According to HSE06, Hf$_4$NiGe (hafnium nickel germanide) (No. 97) (remark: doubtful: the average over energy may be far from the value at the Fermi level itself, and can even change the other way) has a density of states within about 0.2 eV of the Fermi energy of 0.826 states/eV per atom. According to HISS, Ta2W3IrAl2 (P4mm) has a density of states within about 0.2 eV of the Fermi energy of 0.412 states/eV per atom. According to optB88-vdW, ScPt$_2$Zn intermetallic (No. 123) has a density of states within about 0.2 eV of the Fermi energy of 0.285 states/eV per atom and a Fermi-surface average of v$_F$ of 7.295 10⁵ m/s. At the r²SCAN+SOC level, Ag$_5$Y intermetallic (No. 123) shows a density of states within about 0.2 eV of the Fermi energy of 0.359 states/eV per atom. According to PBEsol+SOC, Fe$_2$CoMn$_3$ intermetallic (No. 10) (remark: not the ground state; doubtful) has a density of states within about 0.2 eV of the Fermi energy of 1.481 states/eV per atom. According to HSE03, Ta$_3$GaC (tantalum gallium carbide) (No. 63) has a density of states within about 0.2 eV of the Fermi energy of 0.297 states/eV per atom. According to r2SCAN, Ir$_2$Rh intermetallic (No. 71) has a density of states within about 0.2 eV of the Fermi energy of 0.962 states/eV per atom, a Fermi-surface average of v$_F$ of 5.573 10⁵ m/s, a shear modulus (VRH average) of 211.9 GPa, a Hill Young's modulus E$_H$ of 528.2 GPa, a polycrystalline Poisson's ratio ν (Hill average) of 0.247 and an aggregate compressional wave velocity V$_P$ of 5.738 km s⁻¹. According to SCAN, TiMo$_2$Al$_2$ intermetallic (No. 127) has a density of states within about 0.2 eV of the Fermi energy of 0.297 states/eV per atom. At the HSE06 level, PdSi (P4/nmm) shows a density of states within about 0.2 eV of the Fermi energy of 0.192 states/eV per atom and a Fermi-surface average of v$_F$ of 9.300 10⁵ m/s. According to optPBE-vdW, TiRuNiZn (Pmmm) has a density of states within about 0.2 eV of the Fermi energy of 0.257 states/eV per atom and a Fermi-surface average of v$_F$ of 3.381 10⁵ m/s. According to r2SCAN, ordered LuTe$_{0.5}$S$_{0.5}$ (No. 160) (constrained to the Sc$_2$TeS lattice) has a density of states within about 0.2 eV of the Fermi energy of 0.119 states/eV per atom. According to HSE06, Zn$_3$SnO (zinc tin oxide) (No. 221) has a density of states within about 0.2 eV of the Fermi energy of 0.274 states/eV per atom. At the PBEsol level, HfNbTi$_2$N$_4$ (hafnium niobium titanium nitride) (No. 139) shows a density of states within about 0.2 eV of the Fermi energy of 0.432 states/eV per atom, a shear modulus (VRH average) of 177.5 GPa, a Hill Young's modulus E$_H$ of 445.1 GPa, an elastic stiffness constant C$_{11}$ of 652.2 GPa, an elastic stiffness constant C$_{12}$ of 128.3 GPa and an elastic stiffness constant C$_{13}$ of 120.1 GPa. At the HSEsol level, YScCu intermetallic (No. 107) (constrained to the YScAg lattice) shows a density of states within about 0.2 eV of the Fermi energy of 0.598 states/eV per atom, an electron spin polarization in an energy window around E$_F$ of -7.83 % and a largest local spin magnetic moment μ$_{spin}$ of 0.068 μB. According to HISS+SOC, HfMoV$_4$ intermetallic (No. 216) has a density of states within about 0.2 eV of the Fermi energy of 0.888 states/eV per atom. According to r²SCAN+D4, In$_3$GaPSb$_3$ (No. 160) has a density of states within about 0.2 eV of the Fermi energy of 0.029 states/eV per atom. At the HISS level, HfTiCN (No. 109) shows a density of states within about 0.2 eV of the Fermi energy of 0.204 states/eV per atom. According to TM, A15 Mo$_3$Sn (No. 223) (under biaxial strain of -2% in the (001) plane) has a density of states within about 0.2 eV of the Fermi energy of 0.582 states/eV per atom. According to SG4, CaPdNiP$_2$ (calcium palladium nickel phosphide) (No. 119) has a density of states within about 0.2 eV of the Fermi energy of 0.419 states/eV per atom. At the r²SCAN+SOC level, tetragonal Au4CuGaAs (No. 123) shows a density of states within about 0.2 eV of the Fermi energy of 0.337 states/eV per atom. At the revTPSS level, Rh4CuAl5 (P4/mmm) shows a density of states within about 0.2 eV of the Fermi energy of 0.237 states/eV per atom. According to PBEsol, ordered Ta$_{0.5}$Nb$_{0.5}$Mo$_2$ (No. 164) has a density of states within about 0.2 eV of the Fermi energy of 0.474 states/eV per atom, a shear modulus (VRH average) of 102.8 GPa, a Hill Young's modulus E$_H$ of 271.4 GPa, an elastic stiffness constant C$_{11}$ of 390.6 GPa, an elastic stiffness constant C$_{12}$ of 174.2 GPa and an elastic stiffness constant C$_{13}$ of 198.8 GPa. According to LDA, Y$_2$ZnAl$_3$ intermetallic (No. 156) has a density of states within about 0.2 eV of the Fermi energy of 0.457 states/eV per atom. According to BEEF-vdW, PbWF6 (R-3) has a density of states within about 0.2 eV of the Fermi energy of 1.870 states/eV per atom. According to LDA, nickel disilicide (NiSi$_2$) (No. 225) has a density of states within about 0.2 eV of the Fermi energy of 0.295 states/eV per atom and a Fermi-surface average of v$_F$ of 6.740 10⁵ m/s. According to r²SCAN-L, Ta$_2$NiAu intermetallic (No. 99) has a density of states within about 0.2 eV of the Fermi energy of 0.652 states/eV per atom and a Fermi-surface average of v$_F$ of 2.856 10⁵ m/s. At the r²SCAN+SOC level, Ta4Ge3Sn (Pm) shows a density of states within about 0.2 eV of the Fermi energy of 0.513 states/eV per atom. At the r2SCAN level, BaSrCuAg (F-43m) (on the lattice of BaSrPdAg) shows a density of states within about 0.2 eV of the Fermi energy of 0.735 states/eV per atom, a Fermi-surface average of v$_F$ of 4.944 10⁵ m/s, an intraband plasma frequency ω$_p$ (isotropic average) of 4.371 eV and a (ρλ)_avg over directions of 13.99 10⁻¹⁶ Ω m². According to r²SCAN+D3(BJ), tantalum disilicide (TaSi$_2$) (No. 63) has a density of states within about 0.2 eV of the Fermi energy of 0.366 states/eV per atom. According to HSE06, Pt$_6$AlGe (platinum aluminum germanide) (No. 121) has a density of states within about 0.2 eV of the Fermi energy of 0.400 states/eV per atom. According to HSE06, C2SiGe3 (Cm) has a density of states within about 0.2 eV of the Fermi energy of 0.122 states/eV per atom. At the r²SCAN+SOC level, TaWMo2N4 (P-3m1) (at 12 GPa) shows a density of states within about 0.2 eV of the Fermi energy of 0.311 states/eV per atom.